First-principles data

| Formula | Space group | Case | Method | Result |
|---|---|---|---|---|
| LaAg2Zn | R-3m | - | PBEsol | atomic volume 22 Å³/atom |
| Mg5ZnGa2 | P63/mmc | Au substituting for Mg (4-fold site), 1 in 30 | AM05 | DOS near EF (about ±0.4 eV) 0.291 states/eV per atom |